DFT results

Q: What does DD-PBE0 on HSE06 geometries give for O$_{\mathrm{i}}$ in HZO (Pc, #7) (polar orthorhombic phase, Hf and Zr in alternate (001) planes, charge +1, spin 1/2, about C1 symmetry, nucleus: Hf with 7 O at 2.04 to 2.22 Å, 2.14 Å from the atom with the most spin) (remark: this charge is never the stable one; the isotropic part lacks core polarization)?
A: The Hf-177 isotropic HFCC is -3.43 MHz and the b(¹⁷⁷Hf) in A∥ = a + 2b is 0.66 MHz.

Task: estimate the PBEsol on HSE06 geometries result for the (O$_{\mathrm{i}}$ + H$_{\mathrm{i}}$) complex in ferroelectric orthorhombic hafnium oxide (charge 0, spin 1/2, about C1 symmetry, nucleus: Hf with 8 O at 2.07 to 2.25 Å, 2.22 Å from the atom with the most spin) (remark: this charge is never the stable one; the electron may be partly the host's own; the isotropic part lacks core polarization).
Answer: Hf-177 isotropic HFCC -16.4 MHz and b(¹⁷⁷Hf) in A∥ = a + 2b -0.85 MHz

Q: What does r²SCAN on HSE06 geometries give for Al$_{\mathrm{Si}}$ in hafnium silicate (I4$_{1}$/amd, #141) (charge 0, spin 1/2, about Cs symmetry, nucleus: Hf with 8 O at 2.09 to 2.35 Å, 2.35 Å from the atom with the most spin) (remark: a lower, rearranged state exists; the isotropic part lacks core polarization)?
A: The Hf-177 isotropic HFCC is -9.27 MHz and the b(¹⁷⁷Hf) in A∥ = a + 2b is -0.50 MHz.